First-principles data

orthorhombic FeZrF6 in Immm by r2SCAN+U -> maximum spin moment within an atomic sphere 3.51 μ_B